crystal	symmetry	system	method	remark	result
a-In–Ga–Zn–O with cation ratio In:Ga:Zn = 2:1:3	-	mean spectrum of 56 random O atoms, free of defects, 1 eV spectral broadening, measured ZnO peak used as the energy calibration standard	r²SCAN with half a core hole	not checked against measurements; a learned potential made the glass	O K-edge XAS peak cross-section (1st of 2 peaks) 0.95 Mb; absolute height of the 2nd of 2 peaks in the oxygen K-edge absorption spectrum 0.96 Mb
tetragonal Ti2CN	I4_1/amd	F interstitial migration, parallel to [001], the direction of highest diffusivity, at equilibrium F replaces one N and pushes it off its site	r²SCAN+rVV10 + harmonic transition-state theory on rescaled r²SCAN geometries and vibrations	not checked against measurements; the lowest interstitial has a host atom off its site, which may take a high barrier to reach; in the undisturbed crystal it would dissolve less, bind to vacancies much more strongly and perhaps move faster; most of the impurity would be trapped at vacancies, so a measured diffusivity would be lower; reaching this path from the most stable site may cost more	log₁₀ D (D in m²/s) at 100 °C -35.7; log₁₀ D (D in m²/s) at 400 °C -23.1; log₁₀ D (D in m²/s) at 800 °C -17.2; Arrhenius activation energy Ea of diffusion at 400 °C 2.10 eV; log10 of the diffusion pre-exponential factor D0 (m²/s) at 400 °C -7.3
monoclinic Ga2O3	-	Ca–Li defect pair (CaGa–LiGa), minimum-energy configuration at every charge state	r2SCAN	the supercell may bias an open shell's anisotropy; not checked against measurements	lowest diagonal component of the elastic dipole tensor in its principal axes, for charge state -2 and a Fermi level at the valence band edge (positive if it swells the crystal) 8.4 eV; median eigenvalue of Pij for q = -2 and EF = Ev (positive = lattice expansion) 15.4 eV; highest principal component of the elastic dipole tensor, P_max (charge state -2, Fermi level at the valence band maximum, positive for expansion of the host) 18.2 eV
solid Ga2(C5H10N)2(Me)4 (C5H10N has SMILES [NH-]C1CCCC1)	-	molecular crystal, space group P21, hypothetical packing copied from the Al analogue	rev-vdW-DF2	this method missed its lab check on differences between like compounds; melting and decomposition are ignored; this method overstates metal-organics' vapor pressures, on average over tenfold; this functional's sublimation energies depend on the pseudopotentials	log₁₀(P_sat/Pa) at 25 °C -2.7; log₁₀(P_sat/Pa) at 75 °C 0.3; log₁₀(P_sat/Pa) at 125 °C 2.5; log₁₀(P_sat/Pa) at 175 °C 4.2; temperature at which the vapour pressure of the solid reaches 1 Torr 389 K
aqueous Si-O scission with F⁻ as the etching species (Si(OSiH3)F2-OSiH3 cluster for SiO2)	-	+1 explicit H2O, [etchant] = 1 M, associative route	DLPNO-CCSD(T)/CBS//B3LYP-D4 plus ωB97M-V/SMD solvation	this method missed its lab check; with so few waters the barrier may be far off	Gibbs free energy barrier at 25 °C (largest rise from the reactants or any preceding minimum) 95.0 kJ mol⁻¹; log10 of the reaction rate per bond in 1/s from the Eyring equation at 25 °C with 1 M etchant -3.8
gaseous Mn(CO)4	-	name: tetracarbonylmanganese	binary-encounter-Bethe (BEB) theory on Hartree-Fock orbitals with an ωB97M-V threshold	not checked against measurements; its ionization threshold is unsure; a ground state's spin is unsure	total ionisation cross section σ_ion for 8 eV electrons 0.163 Å²
a-In–Ga–Zn–O with cation ratio In:Ga:Zn = 4:1:1	-	In atom (bonded to 5 O; 3.20 Å from the defect) at an O vacancy (charge +2; the missing O was bonded to 2 In and 1 Zn; nearest metals Zn at 1.9 Å, In at 1.9 Å, In at 2.3 Å, In at 3.1 Å and In at 3.2 Å)	LAK on r²SCAN geometries	such values missed their lab check, which had only other elements; a learned potential made the glass	¹¹⁵In quadrupolar coupling constant C_Q -225 MHz
bare cubic TaN(100), distorted	-	C atom (bonded to H and 2 C, and to Ta of the surface; C-C 1.37 to 1.49 Å, C-surface Ta 2.78 Å; one of 2 alike) of intact adsorbed pyridine, coverage 0.65 per nm²	RPBE ΔSCF on r²SCAN+rVV10 geometries	not checked against measurements; the thin slab distorts; the surface is metastable, as it has a lower form; the slab is probably too thin, so it may be 0.4 eV off	core-level C 1s binding-energy shift (relative to C bonded to H and 2 C in gaseous pyridine, the lower in binding energy of 2 such, after adding the adsorbate-free surface's work function) -2.91 eV
gaseous GaMe3(SMe2)	-	name: (dimethyl sulfide)trimethylgallium	binary-encounter-Bethe (BEB) theory on Hartree-Fock orbitals with an ωB97M-V threshold	this method missed its lab check	maximum total ionisation cross section by electron impact 21.7 Å²
one C atom filling a single Ti vacancy 0.4 Å beneath the Si/Ti-terminated (210) facet of TiSi	-	axes b < c < a, C relaxes off the site	rev-vdW-DF2	this method missed its lab check on pure metals	C-on-Ti formation energy E_form (chemical potentials: gas-phase CH4 − 2 H2 for C, elemental solid for Ti) 4.18 eV; segregation energy E_seg with respect to the same type of site at a depth of 5.1 Å (negative if this site is favoured) -1.29 eV
third transition state in the aqueous oxidation of the Si-H bond of Si(SiH3)(CH3)(OH)-H (a cluster model of silicon with carbon) by peracetic acid	-	3 further explicit waters, etchant at 1 mol/L, multistep oxidation; at this point: H-O forms, Si-H breaks, O-O breaks and H transfer	ωB97M-V/SMD//B3LYP-D4	-	Wiberg bond order (WBO) of the silicon–hydrogen bond to the leaving group 0.59; intrinsic atomic orbital partial charge on the central silicon atom 1.13 e; IAO atomic charge on the departing H atom -0.19 e
AbBcBbA BcCaCcB → AbBcBbA CaAbAaC interlayer slide in parallel bilayer WSi2N4	-	sites labeled bottom to top, uppercase for anions and lowercase for cations	rev-vdW-DF2	not checked against measurements; this method probably binds layers somewhat too strongly	Eb 23.34 meV Å⁻²; activation energy for interlayer sliding 11.60 meV per unit cell; lateral sliding barrier divided by the in-plane cell area 1.583 meV Å⁻²
the aqueous conversion of [Hf(C2H4NO2)(OH)2(H2O)3]⁺ (pentagonal bipyramidal, singlet, ligand bound by 1 amine N and 1 carboxyl O) to [Hf(C2H5NO2)(OH)3(H2O)]⁺ (octahedral, singlet, ligand bound by 2 carboxyl O, protonated at amine N)	-	balanced by liquid water; ligand, in any protonation state: glycinate	PBE0-D3(BJ)/SMD//B3LYP-D4 with no outer waters	not checked against measurements	standard free energy change ΔG° at 25 °C 1.0 kJ mol⁻¹
monoclinic YAl3N4	Cm	Li incorporated on the Y sublattice (LiY), ordered alloy	r²SCAN with HSE06 band edges	the host's gap may be too narrow; not converged with the cell's size	charge-state transition level (−/2−) referenced to the VBM 2.12 eV; charge-state transition level (−/2−) under the CBM 1.59 eV
silicon monovacancy near the interface of Si4O5N2 with the (001) face of silicon	-	d = 1.0 Å into Si from interface 1, site coordinated by 1 O and 3 Si atoms	TASK	one site in one model; one charge is only metastable; a nearby site is lower; a lower state of another sort isn't counted; the same calculation in HSE06 missed its lab check	E(0/-1) − EV, with EV of Si 1.15 eV
FeCl2 surface with (10-14) orientation	-	reaction Fe* + 2 Cl* + CH4(g) → Fe vacancy + FeCl(CH3)(g) + HCl(g) at a top Fe atom (originally bonded to 5 Cl), A = 1.50 nm² per surface cell	RPBE//r²SCAN+rVV10	r2SCAN+rVV10 missed its lab check on which materials etch; includes a rearrangement of the surface; its electronic state is in doubt; the vacancy's form may be peculiar to r2SCAN+rVV10	net reaction energy per atom removed 2.13 eV